Task: estimate the r2SCAN+rVV10 result for niobium tetratelluride (P4/mcc).
Answer: width of hyperbolic range 0.01 eV and mean interband ε2 from 800 to 2500 nm 12

Q: What does r2SCAN give for Ti6SiN4 (Cmcm)?
A: The width of hyperbolic range is 0.00 eV and the mean interband ε2 from 800 to 2500 nm is 42.

Q: What does r2SCAN give for ZrNi9Al2 (P4/mmm)?
A: The width of hyperbolic range is 0.00 eV and the mean interband ε2 from 800 to 2500 nm is 47.

Q: What does r2SCAN give for LaIrCuAl5 (Imm2)?
A: The width of hyperbolic range is 0.00 eV and the mean interband ε2 from 800 to 2500 nm is 35.

Q: What does r2SCAN give for Pt2Cu2Au3 (P-1)?
A: The width of hyperbolic range is 0.00 eV and the mean interband ε2 from 800 to 2500 nm is 36.

Task: estimate the r2SCAN result for LiTl (Cmce).
Answer: width of hyperbolic range 0.00 eV and mean interband ε2 from 800 to 2500 nm 58

Q: What does r2SCAN give for SrMgAu4Sn2 (R-3m)?
A: The width of hyperbolic range is 0.00 eV and the mean interband ε2 from 800 to 2500 nm is 55.

Task: estimate the r2SCAN result for Sc2ZnIn5 (Amm2).
Answer: width of hyperbolic range 0.00 eV and mean interband ε2 from 800 to 2500 nm 54